Calculated properties

crystal, space group, system, theory, remark, result
cubic iron aluminate, Fd3̄m, -, PBE, "doubtful: the average over energy may be far from the value at the Fermi level itself, and can even change the other way", DOS within ~0.4 eV of EF 0.395 states/eV per atom
CdMn2O3, C2/m, spins ferromagnetic, rSCAN, -, DOS within ~0.4 eV of EF 0.065 states/eV per atom; spin polarisation near the Fermi level 80.67 %; highest spin moment of any atom 4.544 μB
tetragonal La₄AgHgCu₂Sb₈, I4̄2m, under uniaxial strain of -2% in the [001] direction, PBE, doubtful, DOS within ~0.4 eV of EF 0.225 states/eV per atom; energy relative to the unstrained structure 2.081 meV per atom
Ti2B, Fd-3m, on the lattice of Ti2C, WC, -, DOS within ~0.4 eV of EF 0.898 states/eV per atom
Mn3Co2NiSi6, Cmmm, on the lattice of Mn3Co2NiGe6, PBEsol, -, DOS within ~0.4 eV of EF 0.648 states/eV per atom; spin polarisation near the Fermi level 20.73 %; highest spin moment of any atom 1.663 μB
monoclinic TaMo₅N₆, C2/m, under biaxial strain of +2% in the (001) plane, LDA, -, "DOS within ~0.4 eV of EF 0.418 states/eV per atom; energy relative to the unstrained structure 16.68 meV per atom; average in-plane normal stress (+ tensile, − compressive) 13.74 GPa"
Ti2HfO5, Cm, +1.2% biaxial strain in the (001) plane, r²SCAN, -, "DOS within ~0.4 eV of EF 0.365 states/eV per atom; energy relative to the unstrained structure 3.856 meV per atom; average in-plane normal stress (+ tensile, − compressive) 4.156 GPa"
orthorhombic Pd₄S₅F₃, Imm2, P = 6 GPa, PBE, -, DOS within ~0.4 eV of EF 0.629 states/eV per atom
tetragonal CuSnZnO₃, P4mm, -, rev-vdW-DF2, doubtful, DOS within ~0.4 eV of EF 0.260 states/eV per atom
trigonal Ta₂WNbSe₈, P3m1, -, r²SCAN, doubtful, DOS within ~0.4 eV of EF 0.510 states/eV per atom
orthorhombic AuCuSn₂, Imm2, under biaxial strain of +1% in the (010) plane, rev-vdW-DF2, -, DOS within ~0.4 eV of EF 0.351 states/eV per atom
trigonal HfPt₃S₇Se, P3m1, P = 4.5 GPa, r²SCAN+rVV10, -, DOS within ~0.4 eV of EF 0.098 states/eV per atom
rhombohedral Ta₅W₂C₇, R3̄m, P = 10 GPa, PBE, -, DOS within ~0.4 eV of EF 0.356 states/eV per atom
orthorhombic AuCuGa₄, Pmn2₁, -, PBE+D4, "doubtful: the average over energy may be far from the value at the Fermi level itself, and can even change the other way", DOS within ~0.4 eV of EF 0.304 states/eV per atom
4Hc-tantalum diselenide, -, -, PW91, doubtful, DOS within ~0.4 eV of EF 0.656 states/eV per atom
ZrNb5N6, R32, at 1.5 GPa, r²SCAN, -, DOS within ~0.4 eV of EF 0.278 states/eV per atom